Computed values

Crystal & Symmetry & System & Functional & Remark & Formation energy [eV] \\
\hline
ordered InAs$_{0.75}$Sb$_{0.25}$ & P1 & neutral vacant In site (site 5 of 5), 32 atoms per supercell, pure elements as reference & HSE06 & doubtful: it includes the strain energy of another functional's geometry & 4.26 \\
Pb$_4$Sn$_3$S$_7$ & Cm & neutral Sn antisite on the Pb site (site 3 of 4), 42 atoms per supercell, pure elements as reference & PET-MAD-S 1.6 (machine-learned potential) & - & 0.45 \\
Hf$_2$Ti$_2$S$_5$Se$_3$ & Pm & neutral interstitial Cu atom, 24 atoms per supercell, pure elements as reference & r2SCAN+D3(BJ) & - & 0.08 \\
SrCo$_2$GeN & Cmcm & neutral vacant Co site, 30 atoms per supercell, pure elements as reference & WC & doubtful: it includes the strain energy of another functional's geometry & 1.89 \\
Be$_2$CdZn$_2$Se$_5$ & R3m & neutral vacant Se site (next to 1 Be and 3 Zn), 40 atoms per supercell, pure elements as reference & HSE06 & doubtful: it includes the strain energy of another functional's geometry & 3.96 \\
Ba$_2$AuP & R$\bar{3}$m & neutral vacant P site, 28 atoms per supercell, pure elements as reference & r2SCAN+D3(BJ)-ATM & doubtful & 2.43 \\
Ca$_2$Nb$_3$O$_8$ & C2/m & neutral vacant O site (next to 2 Nb), 26 atoms per supercell, pure elements as reference & AM05 & doubtful: it includes the strain energy of another functional's geometry & 5.99 \\
Tl$_6$SBr$_4$ & P4/mnc & neutral vacant Br site, 44 atoms per supercell, pure elements as reference & PBEsol & - & 2.91 \\
CaAgAl$_6$ & P4/mmm & neutral Al antisite on the Ca site, 32 atoms per supercell, pure elements as reference & WC & doubtful: it includes the strain energy of another functional's geometry & 2.39 \\
Mg$_4$Ta$_3$MnN$_8$ & R$\bar{3}$m & neutral vacant Mg site (site 2 of 2), 32 atoms per supercell, pure elements as reference & PET-OMat-S (machine-learned potential) & - & 2.27 \\
Y$_4$ScP$_5$ & I4/m & neutral interstitial Li atom, 30 atoms per supercell, pure elements as reference & vdW-DF2 & doubtful: it includes the strain energy of another functional's geometry & 0.78 \\
LaPdCd & P31m & neutral vacant Cd site, 27 atoms per supercell, pure elements as reference & optPBE-vdW & doubtful: it includes the strain energy of another functional's geometry & 1.41 \\